| Formula | Theory | Remark | Static dielectric constant |
|---|---|---|---|
| amorphous Ge36As25Te39 | r2SCAN | a learned potential made the glass | 22.664 |
| amorphous Si68P20K12 oxide | r2SCAN | a learned potential made the glass | 4.558 |
| amorphous Hf60Si21Al19 oxide | r2SCAN | a learned potential made the glass | 13.288 |
| silicon calcium oxynitride glass (Ca/(Si+Ca) = 0.17, N/(N+O) = 0.05) | r2SCAN | a learned potential made the glass | 5.516 |